According to r2SCAN+rVV10, La₆Ge₂BiSe₃ in No. 12 has an ε2^inter(0.5 eV) of 0.66, an ε2^inter(0.75 eV) of 2.8, an ε2^inter(1 eV) of 6.5, an ε2^inter(1.25 eV) of 8.9, an ε2^inter(1.5 eV) of 9.5 and an ε2^inter(2 eV) of 7.3. According to DFT-r2SCAN, intermetallic CeMgZn₂ in No. 225 has an ε2^inter(0.5 eV) of 24, an ε2^inter(0.75 eV) of 19, an ε2^inter(1 eV) of 29, an ε2^inter(1.25 eV) of 41, an ε2^inter(1.5 eV) of 39 and an ε2^inter(2 eV) of 15. According to DFT-r2SCAN, intermetallic Y₄RhIr₃ in No. 123 has an ε2^inter(3 eV) of 8.1 and an ε2^inter(5 eV) of 13. According to DFT-r2SCAN, Ti4P3 in I-43d has an ε2^inter(0.5 eV) of 38, an ε2^inter(0.75 eV) of 57, an ε2^inter(1 eV) of 43, an ε2^inter(1.25 eV) of 38, an ε2^inter(1.5 eV) of 31 and an ε2^inter(2 eV) of 16. At the DFT-r2SCAN level, Pd2Pt3Sn2 in C2/m shows an ε2^inter(3 eV) of 11 and an ε2^inter(5 eV) of 6.7. At the DFT-r2SCAN level, Nb5CrRu4 in P4/mmm shows an ε2^inter(3 eV) of 27 and an ε2^inter(5 eV) of 17. According to DFT-r2SCAN, intermetallic LaMg₄Pd in No. 51 has an ε2^inter(0.5 eV) of 76, an ε2^inter(0.75 eV) of 46, an ε2^inter(1 eV) of 41, an ε2^inter(1.25 eV) of 33, an ε2^inter(1.5 eV) of 25 and an ε2^inter(2 eV) of 16. According to DFT-r2SCAN, Ti2TaPb in P4/mmm has an ε2^inter(0.5 eV) of 26, an ε2^inter(0.75 eV) of 29, an ε2^inter(1 eV) of 32, an ε2^inter(1.25 eV) of 31, an ε2^inter(1.5 eV) of 28 and an ε2^inter(2 eV) of 19. At the DFT-r2SCAN level, intermetallic Ta₃Nb₂Ir in No. 65 shows an ε2^inter(3 eV) of 18 and an ε2^inter(5 eV) of 17. According to DFT-r2SCAN, BaPd12Si6 in R-3m has an ε2^inter(3 eV) of 9.2 and an ε2^inter(5 eV) of 6.8. According to DFT-r2SCAN, intermetallic La₂IrAgIn in No. 11 has an ε2^inter(3 eV) of 13 and an ε2^inter(5 eV) of 7.6. According to DFT-r2SCAN, Ti3Si4 in Cmcm has an ε2^inter(0.5 eV) of 67, an ε2^inter(0.75 eV) of 48, an ε2^inter(1 eV) of 35, an ε2^inter(1.25 eV) of 29, an ε2^inter(1.5 eV) of 26 and an ε2^inter(2 eV) of 22. At the DFT-r2SCAN level, intermetallic ZrTi₅Mn₄ in No. 123 shows an ε2^inter(3 eV) of 21 and an ε2^inter(5 eV) of 9.6. According to DFT-r2SCAN, scandium nickel germanide (ScNi₉Ge₂) in No. 123 has an ε2^inter(3 eV) of 12 and an ε2^inter(5 eV) of 8.9. According to DFT-r2SCAN, intermetallic LaIn₂Al in No. 123 has an ε2^inter(3 eV) of 6.8 and an ε2^inter(5 eV) of 9.6. At the DFT-r2SCAN level, Nb4Pd in C2/m shows an ε2^inter(3 eV) of 19 and an ε2^inter(5 eV) of 13. According to DFT-r2SCAN, intermetallic Ca₂Ni₃Al₉ in No. 63 has an ε2^inter(0.5 eV) of 26, an ε2^inter(0.75 eV) of 18, an ε2^inter(1 eV) of 18, an ε2^inter(1.25 eV) of 23, an ε2^inter(1.5 eV) of 29 and an ε2^inter(2 eV) of 35. According to DFT-r2SCAN, intermetallic ZrPdZnIn in No. 216 has an ε2^inter(3 eV) of 13 and an ε2^inter(5 eV) of 16. At the DFT-r2SCAN level, nickel aluminum silicide (Ni₂Al₂Si) in No. 164 shows an ε2^inter(0.5 eV) of 11, an ε2^inter(0.75 eV) of 13, an ε2^inter(1 eV) of 13, an ε2^inter(1.25 eV) of 13, an ε2^inter(1.5 eV) of 13 and an ε2^inter(2 eV) of 16. According to DFT-r2SCAN, intermetallic Sc₅Ni₄Al in No. 123 has an ε2^inter(0.5 eV) of 48, an ε2^inter(0.75 eV) of 25, an ε2^inter(1 eV) of 15, an ε2^inter(1.25 eV) of 13, an ε2^inter(1.5 eV) of 10 and an ε2^inter(2 eV) of 10. According to DFT-r2SCAN, Rh4Si3P in Pm has an ε2^inter(3 eV) of 17 and an ε2^inter(5 eV) of 11. At the DFT-r2SCAN level, intermetallic CuAu₂Al₂ in No. 59 shows an ε2^inter(0.5 eV) of 87, an ε2^inter(0.75 eV) of 37, an ε2^inter(1 eV) of 18, an ε2^inter(1.25 eV) of 15, an ε2^inter(1.5 eV) of 9.8 and an ε2^inter(2 eV) of 5.8. According to DFT-r2SCAN, intermetallic CeNi in No. 63 has an ε2^inter(0.5 eV) of 51, an ε2^inter(0.75 eV) of 45, an ε2^inter(1 eV) of 31, an ε2^inter(1.25 eV) of 28, an ε2^inter(1.5 eV) of 27 and an ε2^inter(2 eV) of 23. At the DFT-r2SCAN level, intermetallic Pd₄Cu₃Ag in No. 123 shows an ε2^inter(3 eV) of 9.7 and an ε2^inter(5 eV) of 5.4.